Computed values

| Formula | Symmetry | System | Theory | Remark | Result |
|---|---|---|---|---|---|
| α-quartz silica | P3221 | carbon-sodium pair (C(O)–Na(i)), charge 0, spin 1/2, about C1 symmetry, nucleus: Si with 3 O at 1.60 to 1.65 Å and 1 C at 1.85 Å, part of the defect, 1.85 Å from the atom with the most spin | r2SCAN on HSE06 geometries | the isotropic part lacks core polarization | A_iso(²⁹Si) 43.9 MHz; anisotropic ²⁹Si hyperfine constant b (A∥ = a + 2b) -1.29 MHz |
| fluorinated monoclinic HfO2(-111), with 18.3 F per nm² | - | O atom (bonded to C and Si, and to Hf of the surface; one of 2 alike) of intact adsorbed Si(OEt)4, coverage 0.76 per nm² | r2SCAN ΔSCF on r2SCAN+rVV10 geometries | its lab check passed, but had no case like this; the surface is metastable, as it has a lower form; a bond of the surface opens | EB(O 1s) (adsorbate-free surface E_vac = 0, calibrated to one experimental line) 539.97 eV; ΔBE(O 1s) vs. the substrate peak 2.14 eV; initial-state component of the O 1s binding energy shift with respect to the substrate line 0.98 eV; final-state contribution to the O 1s core-level shift relative to the substrate peak 1.16 eV |
| monoclinic zirconia | P21/c | technetium-for-zirconium substitution (Tc(Zr)), net spin 0 μB at charge +3 and 1 μB at charge +2 | HISS | the host also self-traps holes; such barriers missed their lab check, and real ones can be far lower | Eb,p (classical, CC diagram, q = +2 before capture) 0.01 eV; Marcus barrier for hole capture in charge state +2 0.02 eV |
| gaseous MoHCl3 | - | name: trichlorohydridomolybdenum | G0W0@ωB97X-D3(BJ)//ωB97X-D3(BJ) | not checked against measurements | ionisation energy of occupied level 7, counted from the highest, degenerate levels grouped 13.4 eV; ionisation energy of occupied level 8, counted from the highest, degenerate levels grouped 14.0 eV; ionisation energy of occupied level 9, counted from the highest, degenerate levels grouped 14.2 eV; ionisation energy of occupied level 10, counted from the highest, degenerate levels grouped 25.1 eV |
| GaAl7N8 | Cm | palladium-for-aluminum substitution (Pd(Al)), an ordered alloy, on the 2a site with 4 N neighbours at a mean 1.90 Å | r2SCAN with HSE06 band edges | such peaks were too low in GaN | Eem (radiative h⁺ capture, initial charge -1) 2.22 eV |
| gaseous HCNH | - | name: iminomethyl radical | G0W0@ωB97X-D3(BJ)//ωB97X-D3(BJ) | not checked against measurements | ionisation energy of occupied level 1, counted from the highest, degenerate levels grouped 8.9 eV; ionisation energy of occupied level 2, counted from the highest, degenerate levels grouped 12.9 eV; ionisation energy of occupied level 3, counted from the highest, degenerate levels grouped 13.1 eV; ionisation energy of occupied level 4, counted from the highest, degenerate levels grouped 14.5 eV; ionisation energy of occupied level 5, counted from the highest, degenerate levels grouped 16.5 eV; ionisation energy of occupied level 6, counted from the highest, degenerate levels grouped 17.1 eV |
| HCHO(ads) → CH2(ads) + O(ads) on Me-amd-precovered (2.5 nm⁻²) Rh(111) | - | 1.57 nm² cell, Me-amd: N,N'-dimethylacetamidinate | harmonic transition-state theory on rev-vdW-DF2 | this method missed its lab check on clean surfaces' barriers; any barrier to entering the layer is left out | log10 of the reactive sticking probability at 300 °C, assuming no blocking by the layer -3.6 |
| gallium nitride | - | aluminum-lithium pair (Al(Ga)–Li(Ga)), net spin 3 μB at charge +1 and 2 μB at charge 0 | r²SCAN | the same atoms are lower as another defect; the spin is unsure; one charge would lose its carrier to a band; such energies were too low in their lab check | vertical emission energy for radiative capture of an electron by the defect in charge state +1 2.27 eV; vertical optical ionization energy, hole to the valence band, initial charge state +1 0.09 eV |
| amorphous mixed oxide of indium, gallium and zinc in the atomic proportions 5:1:6 | - | O atom (bonded to 1 In and 3 Zn; 3.98 Å from the defect) at an O vacancy holding one H (charge -1; as H on metal; the missing O was bonded to 4 Zn; nearest metals Zn at 1.8 Å, Zn at 1.9 Å, Zn at 2.1 Å, Zn at 2.1 Å and Ga at 3.5 Å) | r²SCAN | such values missed their lab check; a learned potential made the glass; it may ionize in a larger cell; metals trap two of the electrons, and in HSE06 such forms are almost never as stable as charge +1; the sign means little, as η is near 1 | ¹⁷O C_Q 2.45 MHz; asymmetry ηQ of the quadrupole coupling tensor 0.92 |
| cleavage of cyclo[CH(SiI3)CHCHCHCH]* into C5H5* and SiI3* on the Si-terminated (10-11) facet of hexagonal-phase MoSi2 | - | - | harmonic transition-state theory on RPBE//rev-vdW-DF2 | - | decadic logarithm of the forward rate coefficient in s⁻¹ at 200 °C 0.3; decadic logarithm of the forward rate coefficient in s⁻¹ at 300 °C 2.7; decadic logarithm of the forward rate coefficient in s⁻¹ at 400 °C 4.4; log10 γ at 300 °C, γ = reaction probability per gas-surface collision -16.7 |
| amorphous In-Ga-Zn oxide (In:Ga:Zn = 2:1:3) | - | Zn atom (bonded to 4 O; 3.61 Å from the defect) at an O vacancy (charge +2; the missing O was bonded to 2 Ga and 2 Zn; nearest metals Ga at 1.9 Å, Zn at 2.4 Å, Ga at 2.4 Å, Zn at 2.5 Å and Zn at 3.6 Å) | HSE06 on r2SCAN geometries | such values missed their lab check; a learned potential made the glass; includes a lasting rearrangement of the glass | ⁶⁷Zn quadrupolar coupling constant C_Q 29.4 MHz |
| Si2Ga-coordinated O replacing an N dangling-bond atom near the Si3N4/Al0.25Ga0.75N interface on the polar faces of Al0.25Ga0.75N | - | 1.1 Å into the amorphous Si3N4 from interface 1, the metal face, (0001), of Al0.25Ga0.75N against Si3N4 | HISS | one site in one model; shallow levels aren't counted | stable charge state for EF from EV to EC in Al0.25Ga0.75N 0.00 e |
| amorphous In-Ga-Zn oxide (In:Ga:Zn = 3:2:1) | - | Ga atom (bonded to 5 O; to 4 O without the defect; 3.98 Å from the defect) at an O vacancy holding one H (charge -1; as H on metal; the missing O was bonded to 2 In, 1 Ga and 1 Zn; nearest metals Zn at 1.8 Å, Ga at 2.0 Å, In at 2.2 Å, In at 2.6 Å and In at 3.3 Å) | r²SCAN | not checked against measurements; a learned potential made the glass; it may ionize in a larger cell; metals trap two of the electrons, and in HSE06 such forms are almost never as stable as charge +1; includes a lasting rearrangement of the glass; without the cell's charged background, about 0.2 eV higher per unit of positive charge; with the core hole its sign may differ | Ga 1s binding energy shift without final-state effects, relative to the Ga average in the defect-free film 0.32 eV; initial-state Ga 1s core-level shift (CLS) from the same atom's binding energy in the pristine structure 0.11 eV |
| 4H-SiC(11-20):H surface | - | reaction CH4(g) + H* → CH3* + H2(g) (exchange with a surface group; the two bonds swap partners) at a surface Si atom, 1.07 nm² cell | transition-state theory on r2SCAN+rVV10 | not checked against measurements | base-10 logarithm of the forward reaction rate (s⁻¹ per vacant site) for the gaseous reactant at 1 Torr and 1100 °C -8.3; base-10 logarithm of the forward reaction rate (s⁻¹ per vacant site) for the gaseous reactant at 1 Torr and 1350 °C -6.3; base-10 logarithm of the forward reaction rate (s⁻¹ per vacant site) for the gaseous reactant at 1 Torr and 1600 °C -4.8 |
| zinc oxide | - | rhodium-for-zinc substitution (Rh(Zn)), neutral, 3 unpaired electrons, 1e20 defects/cm³ | r2SCAN + T-matrix and Boltzmann transport | this method missed its lab check; leaves out scattering by the defect's spin or reorientation | average phonon-defect scattering rate at 1.5 THz due to the mass difference only 0.42 ns⁻¹; average phonon-defect scattering rate at 2 THz due to the mass difference only 2.0 ns⁻¹; average phonon-defect scattering rate at 3 THz due to the mass difference only 15 ns⁻¹; average phonon-defect scattering rate at 4 THz due to the mass difference only 12 ns⁻¹ |
| perovskite BaZrO3 with 1 La and 1 K co-substituted on the Ba site in 8 formula units | - | lowest arrangement found, stress-free, space group P-4m2, pseudocubic axes a ≤ b ≤ c | DFT-LDA | not checked against measurements | cell parameter a 4.109 Å; unit cell parameter b 4.109 Å; lattice parameter c 4.155 Å; V/Z 70.17 Å3; average bond angle at the anions bridging octahedra 166.2 degrees |
| formerly bare NbN(100) after exchanging 10.3 N per nm² for F at 3 F per N | - | reaction N(surface) + 3 HF(g) → 3 F(surface) + NH3(g), 0.78 nm² cell | rev-vdW-DF2//r2SCAN+rVV10 | not checked against measurements; a rebuilt layer, which a real surface needn't reach; the slab may be too thin | ΔEr averaged over coverage from 0 to this value -2.12 eV; mean energy change of the reaction on going from 7.7 nm⁻² to this coverage -0.82 eV |
| Zn2SiO4 with an amorphous structure | - | reaction Si-O + H2 → Si-H + H-O of one molecule with one Si-O bond, mean over 3 typical bonds | PBE0-D3(BJ) on r2SCAN+rVV10 geometries | barely checked against measurements; a learned potential made the glass; probably about 0.2 eV too low, to judge by coupled cluster on molecules; the search is unsure in glasses with a metal; reducing the cations instead may be far more favourable; many such bonds gave no path; at some sites the attacked bond doesn't fully break; a higher saddle may lie on the way; at some sites a higher saddle may lie on the way | TS energy (relative to the isolated molecule and bare glass) 1.95 eV; E_act with respect to the molecule's most favorable state next to the bond 1.94 eV |
| a-In-Ga-O (cation ratio In:Ga = 1:2) | - | O atom (bonded to 2 In and 2 Ga at 1.92 to 2.27 Å), defect-free, quenched sample 5 | HSE06 on r2SCAN geometries | such values missed their lab check; a learned potential made the glass; the sign means little, as η is near 1 | ¹⁷O C_Q 1.27 MHz |
| hydroxylated β-Ga2O3(010), with 5.8 terminal OH and 5.8 bridging OH per nm² | - | reaction O-H* + Ga(NMe2)3 → O-Ga(NMe2)2* + HNMe2 (first ligand exchange), 1.37 nm² cell | RPBE//r2SCAN+rVV10 | not checked against measurements; a surface atom is also pulled from its site; other bonds change too | overall reaction energy, from separated reactants to separated products -0.11 eV; energy needed to release the adsorbed product into the gas phase -0.93 eV |
| hafnium silicate | I41/amd | aluminum-fluorine pair (Al(Si)–F(O)), charge +1, spin 1/2, about C1 symmetry, nucleus: O with 1 Si at 1.63 Å and 2 Hf at 2.11 to 2.31 Å, 2.76 Å from the atom with the most spin | DD-PBE0 on HSE06 geometries | - | ¹⁷O A_iso -5.18 MHz; A_dip(¹⁷O) (A∥ = A_iso + 2A_dip) -6.06 MHz; quadrupolar coupling constant χ of oxygen-17 3.03 MHz; net unpaired spin inside the atomic Voronoi polyhedron 0.032 electrons |
| one H atom on free-standing monolayer h-BN with a single B vacancy whose 3 rim atoms are replaced by O | - | - | r2SCAN+rVV10 | r2SCAN+rVV10 missed the one such barrier measured | relative energy ΔE at the permeation TS (vs. free atom) 1.08 eV; ETS for penetration relative to ½ H2 3.41 eV; ΔETS (permeation, pristine-sheet adatom reference) 1.15 eV |
| gas-phase ligand-exchange pathway from SiH3N(CH3)2 + Ga(CH3)3 to SiH2(CH3)(N(CH3)2) + GaH(CH3)2 | - | - | transition-state theory with Eckart tunneling on ωB97M-V//ωB97X-D3(BJ) | not checked against measurements | log₁₀ of the rate coefficient in cm³ molecule⁻¹ s⁻¹ at 100 °C in the high-pressure limit -27.4; log₁₀ of the rate coefficient in cm³ molecule⁻¹ s⁻¹ at 200 °C in the high-pressure limit -24.9; log₁₀ of the rate coefficient in cm³ molecule⁻¹ s⁻¹ at 300 °C in the high-pressure limit -23.3; log₁₀ of the rate coefficient in cm³ molecule⁻¹ s⁻¹ at 400 °C in the high-pressure limit -22.2 |
| amorphous In-Zn oxide (In:Zn = 1:2) | - | Zn atom (with a share of the trapped electrons; neighbours O at 1.90 and 2.05 Å; nearest metal Zn at 2.39 Å; 1.72 Å from the defect) at an O vacancy (charge 0; the missing O was bonded to 1 In and 3 Zn; nearest metals Zn at 1.7 Å, Zn at 1.8 Å, In at 2.2 Å, Zn at 2.7 Å and In at 3.0 Å) | r²SCAN | not checked against measurements; a learned potential made the glass; it may ionize in a larger cell; includes a lasting rearrangement of the glass; with the core hole its sign may differ | Zn 1s binding energy shift without final-state effects, relative to the Zn average in the defect-free film 1.17 eV; initial-state Zn 1s core-level shift (CLS) from the same atom's binding energy in the pristine structure 0.95 eV |